Computed values

compound & symmetry & case & functional & result \\
\hline
In5P3As2 & I-4m2 & +1% uniaxial strain along [100], other dimensions held & MACE-MPA-0 (machine-learned potential) & energy relative to the unstrained cell 0.883 meV/atom; uniaxial stress, positive in tension 1.008 GPa \\
Ba₂Ni₅Ge₄ & C2/m, no. 12 & -0.8% biaxial strain in the (010) plane & PET-OMat-S (machine-learned potential) & energy relative to the unstrained cell 1.094 meV/atom; mean in-plane stress, positive in tension -1.157 GPa \\